HSE06 gives oxygen vacancy in a metal-insulator-metal structure with amorphous HfO2 and Ru(0001) electrodes (2.2 Å from the terminating plane of the electrode at interface 1, local bonding 3 Hf + 1 Ru, density per area 10.5×10¹³ cm⁻²) (remark: one site in one model; includes a wider rearrangement of the stack; run without spin; only its sign was checked against measurements) a shift of the electron barrier (positive if the effective work function rises) of -0.22 eV.

r2SCAN+rVV10 predicts that the reaction Ru(tmm)(CO)3 → Ru(tmm)(CO)2* + CO* (Ru(tmm)(CO)3 = tricarbonyl(trimethylenemethane)ruthenium) at a full inhibitor layer of CF3COOH (bound by CF3COOH → C2O2F3* + ½ H2; 6.1 per nm²), less one molecule per cell, on Cu(111) (clean surface) (slab cell with a surface area of 1.48 nm²) (remark: not checked against measurements; a surface atom is drawn up, over an unknown barrier; an unconfirmed saddle; the inhibitors move aside, over an unknown barrier) has a transition-state energy (relative to the separated reactants) of 1.62 eV, an activation barrier (from the adsorbed state) of 2.28 eV and a shift of the transition-state energy by the inhibitor (inhibited less uninhibited surface, each at its best site) of 2.37 eV.

r2SCAN+rVV10 gives a free-standing Hf0.5Zr0.5O2 slab (parent phase: polar orthorhombic Pca21, orientation: (111), cation layers: 5) ([001] polar axis, Hf and Zr on alternating atomic planes, H2O adsorbed on both surfaces at 4 per 45 Å² each) (remark: this method missed its lab check; includes the effect of the field from its faces' net charge) an energy change from the bare film (per H2O taken up, negative if favorable) of -1.302 eV.

r2SCAN ΔSCF gives an O atom (neighbours Ga at 1.85 Å (which has 4 O), In at 2.10 Å (5 O), In at 2.17 Å (5 O); 2.63 Å from the defect) at an O vacancy holding one H (charge +1; as H on metal; the missing O was bonded to 2 In and 2 Zn; nearest metals Zn at 1.8 Å, Zn at 2.0 Å, In at 2.3 Å, In at 2.6 Å and Ga at 3.4 Å) in amorphous In-Ga-Zn oxide (In:Ga:Zn = 2:1:1) (remark: not checked against measurements; a learned potential made the glass; without the cell's charged background, about 0.2 eV higher per unit of positive charge) a core-level O 1s binding-energy shift (relative to its element's mean in the defect-free film) of 0.60 eV.

scalar-relativistic r2SCAN gives the B–Xe pair (neutral atoms, isolated) (spin-polarized (unrestricted), lowest state found) a net number of unpaired spins (0.15 Å apart) of 3, a net number of unpaired spins (0.2 Å apart) of 1, a net number of unpaired spins (0.25 Å apart) of 1, a net number of unpaired spins (0.3 Å apart) of 1, a net number of unpaired spins (0.35 Å apart) of 3 and a net number of unpaired spins (0.4 Å apart) of 3.

rev-vdW-DF2 predicts that a parallel-stacked PtSe2 (top)/SnS2 (bottom) bilayer in the AbC BcA configuration (bottom-up stacking notation, uppercase anions, strained into a commensurate 1×1 cell) (remark: not checked against measurements; sensitive to the choice of valence shells) has an energy relative to AbC AbC stacking of 1.57 meV per unit cell and an interlayer spacing between the facing atomic planes of 2.915 Å.

RPBE predicts that Ir_6/NH-TiN(111) (full NH layer on the next N sites) (best structure from the search, no reaction with the substrate) (remark: the same calculation in r2SCAN+rVV10 missed its lab check; a larger cell may hold a lower, longer shape; rests on an intact structure that is metastable against reacting with the surface; an idealized termination) has a binding energy per atom against isolated adatoms (positive if bound) of 1.65 eV, an energy to detach one atom as an isolated adatom of 2.68 eV, an energy to split into adsorbed clusters of 4 and 2 atoms of 3.95 eV and an energy to split into adsorbed clusters of 3 and 3 atoms of 4.63 eV.

PBE0-D3(BJ)/SMD//B3LYP-D4 predicts that the wet-chemical oxidation of SiGe by aqueous peracetic acid as modeled at the Ge-H bond of the Ge(SiH3)2F-H cluster (3 additional explicit water molecules, 1 M etchant, single-step oxidation, alternative to the lowest pathway found) (remark: this method missed its lab check; ωB97M-V's barriers for Ge and SiGe are far above those from measured etch rates) has a Gibbs energy barrier at 25 °C (largest rise from the reactants or any minimum reached first) of 102.2 kJ/mol.

r2SCAN+rVV10 gives one CH4 molecule in amorphous organosilicate dielectric (SiCOH) containing one -CH3 group per silicon atom (simulated as Si22C22O33H66) (guest at the transition state in a single cell's bottleneck, centred 1.76 Å from the closest atom of the undisturbed network, shortest nonbonded contact H···H = 2.08 Å) (remark: the glass is a bond-switching model; the gas only turns or shifts at the saddle; a lower path may be missing; the top is approximate, as no saddle converged) a Bader charge of the molecule of 0.00 e, a longest bond length in the molecule of 1.090 Å, a largest displacement of an atom of the glass of 2.31 Å and a strain energy of the glass of 0.55 eV.

ωB97M-V/SMD//B3LYP-D4 gives the aqueous cleavage of the Si-Ge bond of Si(OSiH3)(GeH3)2-GeH3 (a cluster model of SiGe under its native oxide) by water (3 further explicit waters, in pure water, direct path with no adduct) (remark: this method missed its lab check; the change with temperature is unreliable; ωB97M-V's barriers for Ge and SiGe are far above those from measured etch rates) a Gibbs energy barrier at 80 °C (largest rise from the reactants or any minimum reached first) of 95.2 kJ/mol, a log10 of the Eyring rate per bond in s⁻¹ (80 °C, in pure water) of -1.2, a Gibbs energy barrier at 160 °C (largest rise from the reactants or any minimum reached first) of 108.3 kJ/mol and a log10 of the Eyring rate per bond in s⁻¹ (160 °C, in pure water) of -0.1.

r2SCAN with HSE06 band edges gives interstitial Cu in alpha-Al2O3 in R-3c (remark: a lower state may be missing; such peaks were too low in GaN) an emission peak if radiative (electron capture at charge +2) of 3.82 eV.

ωB97M(2)//PBE0-D3(BJ) predicts that the gas-phase reaction PH2(NEt2) → PH2(NHEt) + C2H4 (remark: not checked against measurements) has a reaction enthalpy at 298 K of 75.2 kJ/mol.

r2SCAN+rVV10 predicts that the reaction AsH3(g) + H* → AsH2* + H2(g) (exchange with a surface group; the two bonds swap partners) at a surface Si atom that is rebonded to a step on Si(001)-(2×1):H with rebonded SB steps (lateral cell area of 4.73 nm²) has a zero-point correction to the activation barrier (from the adsorbed state) of -0.08 eV, a zero-point correction to the transition-state energy (relative to the separated reactants) of -0.05 eV, a zero-point correction to the adsorption energy before reaction of 0.03 eV and a zero-point correction to the reaction energy (from the separated reactants to the separated products) of -0.10 eV.

r2SCAN+rVV10 predicts that one Ar atom in phosphorus-doped oxide (PSG) with 1 P per 8 Si (Si32P4O74 cell) (bottleneck in one glass cell, saddle-point geometry, ring composition 8 Si + 2 P + 10 O, center-to-nearest-atom distance 2.11 Å in the unperturbed host, shortest contact r(Ar···O) = 2.81 Å) (remark: the glass is a bond-switching model) has a harmonic wavenumber of the guest with the glass held still (highest mode) of 200 cm-1 and a harmonic wavenumber of the guest with the glass held still (2nd highest mode) of 160 cm-1.

harmonic transition-state theory on rev-vdW-DF2 predicts that the splitting of surface-bound BHN(C(CH3)(NCH3))(CH3) into surface-bound BN(C(CH3)(NCH3))(CH3) and one hydrogen adatom on the (0001) face of cobalt (remark: this method missed its lab check on barriers) has a log10 of the backward rate constant in s⁻¹ (300 °C, per site at unit coverages) of 8.8.

rev-vdW-DF2 predicts that inward diffusion of H at the Nb(110) surface (1.6 H atoms/nm², from its most stable site on the surface to that up to 2.15 Å deep) has an overall barrier (without zero-point energy) of 0.89 eV, a zero-point correction to the barrier of 0.02 eV and a rate prefactor (300 °C) of 9.3e+12 s⁻¹.

PBEsol + Kubo-Greenwood gives random vacancies on the N sublattice of NTa2 in P-3m1 (9% of N sites, equivalent to 3.0 per 100 total lattice sites, no thermal vibrations, isotropic average) (remark: not checked against measurements; over 15% unsure, as the sampled cells differ) a residual resistivity of 49.7 μΩ cm and a residual resistivity per defect concentration of 16 μΩ cm per % of sites.

TASK predicts that an S vacancy near the interface of amorphous SiO2 on monolayer MoS2 (1.5 Å into the monolayer MoS2 from interface 2, at a site bonded to 3 Mo) (remark: one site in one model; one charge is only metastable; the defect moves or rebonds away from this site; includes a wider rearrangement of the stack; not converged with the cell's size; the same calculation in HSE06 missed its lab check) has a transition level above valence band of monolayer MoS2 (+2/+1) of -1.63 eV.

r2SCAN+rVV10 predicts that one Nb atom on free-standing graphene with a divacancy whose 4 rim atoms are replaced by O (remark: not checked against measurements; a trap on the path costs more to leave; leaving the opening costs more) has a barrier to pass through the sheet from where it lands of 0.28 eV.

HSE06 predicts that Sn on B's site beside Cl on N's site in free-standing monolayer h-BN (remark: depends on the cell's size; not checked against measurements) has a binding energy (positive if they attract) (between neutral defects) of 3.81 eV.

ωB97M-V//ωB97X-D3(BJ) predicts that gaseous BCl(Me-amd) (name: chloro(N,N'-dimethylacetamidinato)boron) (remark: not checked against measurements) has an adiabatic ionization energy of 5.34 eV.

B2GP-PLYP-D3(BJ)//ωB97X-D3(BJ) predicts that the gas-phase EI fragmentation TaH2F3 + e⁻ → [TaH2F2]⁺ + F + 2e⁻ (remark: not checked against measurements) has a thermochemical threshold energy at 0 K of 13.82 eV.

HSE06 on r2SCAN geometries predicts that heavily germanium-doped 3C-SiC (F-43m, doping concentration 1.5×10²¹ cm⁻³, 3.12% Si-site substitution) (periodic dopants in the neutral charge state, lattice vectors of the r2SCAN-relaxed undoped host, spin-orbit effects omitted) (remark: this method missed its lab check) has a calculated change in the band gap on doping (between the host-like band edges) of 0.010 eV.

rev-vdW-DF2 predicts that a 4-layer stack of MoSe2 in AbA BcB CbC BaB stacking (sites lettered from the bottom, anions in capitals) (remark: not checked against measurements) has a calculated band gap of 0.94 eV.